## monoclinic InBi (C2/m)
DFT (PBEsol) results
remark: doubtful
configurational energy relative to the ordered P2/m structure containing 50% unlike pairs: -25.25 meV atom⁻¹